Computed values

LDA predicts that TiVO4 (space group Pmn2_1) (remark: doubtful: it includes the strain energy of another functional's geometry) has a heat of formation of -3.03 eV/atom.